Calculated properties

[MACE-MPA-0 (machine-learned potential)] Ni2 Sb1 Sn1 (R-3m, no. 166): cell volume per atom = 18.2 Å3/atom
[DFT-HSE06] Mg2 Mn2 S3 Se1 (R3m, no. 160) (remark: not the ground state): ΔH_f = -1.33 eV per atom
[DFT-r2SCAN] Al1 Nb2 V3 (R-3m, no. 166): cell length a = 4.908 angstrom, unit-cell parameter c = 13.13 angstrom, crystallographic density D_x = 6.650 g cm⁻³, mean distance to the closest neighbouring atom = 2.623 angstrom, avg. distance from Nb to its 16 NNs = 3.000 angstrom
[DFT-PBEsol] NaZnCl3 (R-3): minimum optical phonon frequency ω_min at the Γ point (imaginary modes negative) = 72.34 cm-1